Computed values

Formula & Space group & Functional & Remark & Result & lab value \\
\hline
Ga$_{5}$Au$_{3}$Y$_{2}$ & Cmc2$_{1}$, no. 36 & r2SCAN & - & ⟨q$_{Bader}$⟩(Y) 1.72 e; ⟨q$_{Bader}$⟩(Au) -1.41 e; ⟨q$_{Bader}$⟩(Ga) 0.16 e & - \\
Pb$_{2}$NaKCl$_{6}$ & R3, no. 146 & r2SCAN+rVV10 shifted to the HSE06 gap & - & photon energy at which the direct absorption coefficient reaches 1 μm⁻¹ 4.35 eV; theoretical absorption onset energy minus bandgap 0.10 eV; photon energy at which the direct absorption coefficient reaches 10 μm⁻¹ 4.57 eV; direct-transition absorption coefficient α(589 nm) 0.00 per μm; theoretical maximum power conversion efficiency of a 0.5 μm thick solar cell from direct absorption 0.0 % & - \\
Zn$_{2}$Pd$_{5}$ScCa$_{2}$ & P4/mbm, no. 127 & r2SCAN & - & average volume per atom 18.0 A^3/atom & - \\
SnTi$_{3}$B & Pm-3m, no. 221 & r2SCAN & - & Ti 3d PDOS at E$_{F}$ (states/eV/Ti atom) 1.00; Sn 5s PDOS at E$_{F}$ (states/eV/Sn atom) 0.00; Sn 5p PDOS at E$_{F}$ (states/eV/Sn atom) 0.018; B 2p PDOS at E$_{F}$ (states/eV/B atom) 0.032 & - \\
MgCaBaF$_{6}$ & P-31c, no. 163 & r2SCAN & - & average volume per atom 16.7 A^3/atom & - \\
Ga$_{2}$CuIr$_{4}$Cr & P4/mmm, no. 123 & r2SCAN & - & average volume per atom 13.5 A^3/atom & - \\
RuY & Pm-3m, no. 221 & r2SCAN & metallic, and in good metals electrons carry most of the heat & electronic thermal conductivity κ$_{e}$ at 300 K estimated using the Wiedemann-Franz law 140 W/m·K; bulk/shear modulus ratio 2.37; longitudinal wave speed c$_{L}$ 4.80 km/s; transverse speed of sound 2.49 km/s; mean acoustic wave velocity 2.79 km/s; Debye temp. 309 K; amorphous limit of the lattice thermal conductivity 0.75 W/m·K & - \\
WV$_{14}$Nb & Cmmm, no. 65 & r2SCAN & - & ΔH$_{f}$ 0.00 eV atom⁻¹ & - \\
Zr$_{2}$BaF$_{11}$ & Ibam, no. 72 & r2SCAN & - & density 3.50 g/cc & - \\
SnPd$_{3}$Ti$_{2}$ & P-3m1, no. 164 & r2SCAN & - & ΔH$_{f}$ -0.57 eV atom⁻¹ & - \\
SnRhBa & P4/nmm, no. 129 & r2SCAN & - & intensity reflection coefficient at 450 nm 44 %; intensity reflection coefficient at 550 nm 39 %; intensity reflection coefficient at 633 nm 52 %; intensity reflection coefficient at 650 nm 55 % & - \\
RbZnSbBr6 & P312 & r2SCAN+rVV10 & - & electron effective mass 1.30 m_e & - \\
C$_{16}$H$_{16}$BrNO$_{4}$ & Cc, no. 9 & r2SCAN+rVV10 & - & valence-band separation E$_{v1}$ − E$_{v2}$ 0.00 eV & - \\
Fe$_{2}$Mg$_{3}$O$_{7}$ & Cmc2$_{1}$, no. 36 & r2SCAN+U & - & electron effective mass for density of states calculations 9.7 m_e; conduction-band effective DOS at 300 K 7.6e+20 per cm³; CB1–CB2 separation within the CBM spin channel 0.00 eV; effective hole mass 2.8 m_e; valence band DOS mass 3.2 m_e; effective density of states for holes at T = 300 K 1.4e+20 per cm³ & - \\
RuTh$_{6}$Te$_{2}$ & P-62m, no. 189 & r2SCAN+rVV10 & - & ω$_{p}$ 3.36 eV; v$_{F}$,rms 3.55 ×10⁵ m/s; interconnect figure of merit ρλ 16.6 ×10⁻¹⁶ Ω m²; lowest plasma frequency ω$_{p}$ 2.74 eV; largest principal plasma frequency 4.34 eV; figure of merit ρλ along the optimal transport axis 10.8 ×10⁻¹⁶ Ω m² & - \\
MoSc$_{3}$B$_{7}$ & Cmcm, no. 63 & r2SCAN & - & ⟨q$_{Bader}$⟩(Sc) 1.60 e; ⟨q$_{Bader}$⟩(Mo) 0.77 e; ⟨q$_{Bader}$⟩(B) -0.80 e & - \\
In$_{3}$Cs$_{2}$ & I4/mmm, no. 139 & r2SCAN & - & ΔH$_{f}$ -0.31 eV atom⁻¹ & - \\
Sr2ScPd4Ge3 & P-4m2 & r2SCAN & - & 4p orbital population per Ge atom (occupied states) 3.2; centroid of the occupied Ge 4p PDOS (E$_{F}$ = 0) -2.87 eV & - \\
FeSb$_{2}$F$_{12}$ & P-1, no. 2 & r2SCAN+U+rVV10 & - & formation energy relative to the convex hull 0.0 meV/atom; density 4.48 g/cc; formation energy with SOC -2.494 eV atom⁻¹ & - \\
Pt$_{3}$Co & R-3m, no. 166 & r2SCAN & - & absorptive part of the interband relative permittivity at 0.5 eV 106; absorptive part of the interband relative permittivity at 0.75 eV 62; absorptive part of the interband relative permittivity at 1 eV 49; absorptive part of the interband relative permittivity at 1.25 eV 36; absorptive part of the interband relative permittivity at 1.5 eV 34; absorptive part of the interband relative permittivity at 2 eV 20 & - \\
YCdIn & P63mc & r2SCAN & - & real permittivity ε′ at 633 nm -1.4; imaginary permittivity ε″ at 633 nm 20 & - \\
Tutton salt K$_{2}$Ni(SeO$_{4}$)$_{2}$·6H$_{2}$O & - & r2SCAN+U shifted to the HSE06 gap & - & n$_{∞}$ 1.56; electronic dielectric constant 2.43; real part of the complex refractive index at 589 nm 1.57; double refraction at long wavelengths 0.012; birefringence at a wavelength of 589 nm 0.012; Abbe number 61 & size of the birefringence = 0.0246 (monoclinic Tutton's salt, single crystal, at 589 nm) \\
Sn$_{4}$Au$_{2}$Cu & C2/m, no. 12 & r2SCAN & - & 5p orbital population per Sn atom (occupied states) 2.6; centroid of the occupied Sn 5p PDOS (E$_{F}$ = 0) -3.54 eV & - \\
Cr$_{2}$Mo$_{5}$V$_{5}$ & C2/m, no. 12 & r2SCAN & - & net spin moment 0.00 μB/atom & - \\